Simulation summary

A neutral In monovacancy (site 3 of 6) in In₆GaP₅As₂ [Cm] (42-atom cell, from the pure elements) was studied in optB88-vdW (remark: doubtful: it includes the strain energy of another functional's geometry), where its defect formation enthalpy ΔHf equals 2.22 eV.
Neutral interstitial In in Cu₆InO₈Cl [Fm3̄m] (32-atom cell) was studied in HSE06, where its DOS within ~0.4 eV of EF equals 0.272 states/eV per atom.